{"formula": "[Ce(SO4)2(OH)(H2O)3]- (solvent: water)", "case": "distorted dodecahedral, singlet, ligand bound by 4 sulfuryl O; ligand, in any protonation state: sulfate", "xc": "ωB97M-V/SMD//B3LYP-D4 with no outer waters", "lowest Wiberg bond order from Ce to the ligand's sulfuryl O": 0.49, "highest Wiberg bond order from Ce to the ligand's sulfuryl O": 0.56, "Wiberg bond index (WBI) between Ce and the hydroxo ligand": 1.25, "minimum cerium–water Wiberg bond index": 0.34, "maximum Ce–OH₂ Wiberg bond index": 0.35}